Calculated properties

At the DFT-PBEsol level, Li2HgSiS2Se2 (space group Fmm2) shows a lowest ω_opt(Γ) (< 0 if imaginary) of 38.52 cm⁻¹, a relative permittivity εr (electronic contribution, averaged over directions) of 6.335 and a mean long-wavelength refractive index of 2.517. At the GAM level, Ni2As (space group Fm-3m) shows a calculated band gap Eg of 0.00 eV. At the SevenNet-l3i5 (machine-learned potential) level, NbTaV (space group Imma) (+1.5% shear deformation between [100] and [001]) (remark: without LO-TO splitting) shows an ω_max(Γ) of 283 cm⁻¹. According to PET-OMat-S (machine-learned potential), LaZr3 (space group P4/mmm) has a Voigt–Reuss–Hill shear modulus of 23.46 GPa, a Hill-averaged Young's modulus of 62.04 GPa, a C11 of 98.25 GPa, a C12 of 29.47 GPa, a C13 of 48.42 GPa and a C33 of 74.01 GPa. At the BEEF-vdW level, BaCdO2 (space group P3121) shows a C33 of 85.68 GPa, a C44 of 15.86 GPa, a Poisson's ratio from the Hill-averaged bulk and shear moduli of 0.375, an aggregate compressional wave velocity VP of 3.921 km/s, a polycrystalline shear wave velocity of 1.756 km/s and a ΘD (elastic) of 214.8 K. At the DFT-r2SCAN level, La2Sc2Si2N (space group I4/mmm) shows a mean density of states in a window of roughly ±0.2 eV centred on EF of 0.846 states/eV per atom. At the DFT-PBEsol level, RbGaGeBrCl5 (space group P1) shows a lowest ω_opt(Γ) (< 0 if imaginary) of 30.89 cm⁻¹, a relative permittivity εr (electronic contribution, averaged over directions) of 3.293 and a mean long-wavelength refractive index of 1.815. According to DFT-PBEsol, MnNbPt2 (space group P4/mmm) has a mean density of states in a window of roughly ±0.2 eV centred on EF of 0.337 states/eV per atom, a mean Fermi velocity ⟨vF⟩ of 4.941 10⁵ m/s, a spin polarisation near the Fermi level of -56.03 %, a Voigt–Reuss–Hill shear modulus of 139.0 GPa, a Hill-averaged Young's modulus of 350.5 GPa and a C11 of 359.4 GPa.